First-principles data

B20 nickel monosilicide (space group P213), vanadium-for-silicon substitution, 1 in 16 by SCAN+rVV10 (remark: doubtful: it includes the strain energy of another functional's geometry) -> ΔE_sub -0.12 eV
trigonal ordered In0.5Ga0.5P0.375As0.625 (space group P3m1), aluminum-for-gallium substitution (Al_Ga) (site 3 of 4), 1 in 12 by SCAN+rVV10 (remark: doubtful: it includes the strain energy of another functional's geometry) -> ΔE_sub -0.47 eV
tetragonal ScTaGa (space group P4/nmm), tin-for-gallium substitution (Sn_Ga), 1 in 8 by DFT-LDA (remark: doubtful: it includes the strain energy of another functional's geometry) -> ΔE_sub 0.04 eV
In5GaP2Sb4 (space group P1), Sn substituting for In (site 3 of 5), 1 in 10 by HSE06 hybrid DFT -> ΔE_sub 0.94 eV
tausonite (strontium titanate), copper-for-titanium substitution (Cu_Ti), 1 in 7 by r2SCAN meta-GGA -> ΔE_sub 10.21 eV
tetragonal CaPdAuAg (space group I-4m2), cobalt-for-gold substitution (Co_Au), 1 in 8 by r2SCAN meta-GGA -> ΔE_sub 1.90 eV
monoclinic Sn6AsTe3S2 (space group C2/m), gallium-for-tin substitution (Ga_Sn) (site 1 of 2), 1 in 18 by GGA-PBEsol -> ΔE_sub 0.35 eV
monoclinic ordered Ga0.25Al0.75P0.5Sb0.5 (space group Cm), selenium-for-phosphorus substitution (Se_P) (next to 2 Al and 2 Ga), 1 in 12 by GGA-PBEsol (remark: doubtful) -> ΔE_sub 0.15 eV
Sc3In2Te6 (space group C2/m), Bi substituting for In, 1 in 6 by SevenNet-l3i5 (machine-learned potential) -> ΔE_sub 0.59 eV
tetragonal Ti5Se4 (space group I4/m), ruthenium-for-titanium substitution (Ru_Ti) (7-fold site), 1 in 15 by MS-B86bl (remark: doubtful: it includes the strain energy of another functional's geometry) -> ΔE_sub 1.50 eV
cubic barium disilicide, manganese-for-silicon substitution (Mn_Si), 1 in 16 by GGA-PBEsol (remark: doubtful: it includes the strain energy of another functional's geometry) -> ΔE_sub 1.02 eV
trigonal Y9In3N2 (space group P-3m1), lead-for-indium substitution (Pb_In) (site 2 of 2), 1 in 6 by r2SCAN meta-GGA -> ΔE_sub 0.10 eV
sudovikovite (platinum diselenide), bismuth-for-platinum substitution (Bi_Pt), 1 in 9 by r2SCAN+D3(BJ) -> ΔE_sub 1.39 eV
orthorhombic lead dioxide (PbO2) (space group Pnma), tantalum-for-lead substitution (Ta_Pb), 1 in 8 by r2SCAN meta-GGA (remark: doubtful) -> ΔE_sub -7.66 eV
In3GaSe3S, Pb substituting for Ga in a sheet, 1 in 4 by GGA-PBEsol -> ΔE_sub 1.28 eV
D022 titanium trialuminide, molybdenum-for-aluminum substitution (Mo_Al) (site 2 of 2), 1 in 27 by PET-OMat-S (machine-learned potential) -> ΔE_sub 1.11 eV
GeCu2O4 (space group C2/c), B substituting for Ge, 1 in 4 by r2SCAN meta-GGA -> ΔE_sub 0.51 eV
monoclinic Na2GeS3 (space group P21/c), tellurium-for-sulfur substitution (Te_S) (5-fold site), 1 in 12 by r2SCAN+D3(BJ) -> ΔE_sub 1.03 eV
cubic TiMnFe4 (space group F-43m), scandium-for-titanium substitution (Sc_Ti), 1 in 4 by MS-PBEl (remark: doubtful: it includes the strain energy of another functional's geometry) -> ΔE_sub 0.58 eV
HfGa2-type TiAl2, niobium-for-aluminum substitution (Nb_Al) (next to 8 Al and 4 Ti), 1 in 16 by MACE-MPA-0 (machine-learned potential) -> ΔE_sub 0.65 eV
orthorhombic ScAlTiO5 (space group Cmc21), sulfur-for-oxygen substitution (S_O) (site 4 of 5), 1 in 30 by r2SCAN+rVV10 -> ΔE_sub 3.71 eV
monoclinic ordered In0.125Ga0.875Sb (space group Cm), arsenic-for-antimony substitution (As_Sb) (site 8 of 8), 1 in 24 by SevenNet-0 (machine-learned potential) -> ΔE_sub -0.28 eV
Th3N4 (space group R-3m), La substituting for Th (4-fold site), 1 in 21 by MS-PBEl (remark: doubtful: it includes the strain energy of another functional's geometry) -> ΔE_sub 1.69 eV
KAg2 (space group P63/mmc), Rb substituting for K, 1 in 12 by WC (remark: doubtful: it includes the strain energy of another functional's geometry) -> ΔE_sub 0.17 eV
hexagonal Co2Al5 (space group P63/mmc), silver-for-cobalt substitution (Ag_Co) (12-fold site), 1 in 8 by GGA-PBEsol -> ΔE_sub 2.00 eV
orthorhombic Mg2TiSiN4 (space group Pmn21), oxygen-for-nitrogen substitution (O_N) (site 1 of 3), 1 in 16 by HSE06 hybrid DFT -> ΔE_sub -1.96 eV
hexagonal Nb3S4 (space group P63/m), aluminum-for-niobium substitution (Al_Nb), 1 in 12 by r2SCAN meta-GGA -> ΔE_sub 1.15 eV
tetragonal WPt6Cu (space group P4/mmm), silver-for-copper substitution (Ag_Cu), 1 in 4 by HSE06 hybrid DFT (remark: doubtful: it includes the strain energy of another functional's geometry) -> ΔE_sub 0.61 eV
tetragonal Pb2CdSnTe4 (space group P4mm), phosphorus-for-tellurium substitution (P_Te) (next to 1 Cd, 1 Pb and 4 Sn), 1 in 16 by GGA-PBEsol -> ΔE_sub 1.20 eV
cubic SrGd2O4 (space group Fd-3m), lead-for-strontium substitution (Pb_Sr), 1 in 4 by r2SCAN meta-GGA (remark: doubtful: it includes the strain energy of another functional's geometry) -> ΔE_sub 3.97 eV
1T-titanium diselenide, yttrium-for-titanium substitution (Y_Ti), 1 in 9 by r2SCAN+rVV10 -> ΔE_sub -0.53 eV
LaV2Si2C (space group P4/mmm), Ge substituting for Si, 1 in 8 by r2SCAN meta-GGA -> ΔE_sub 0.04 eV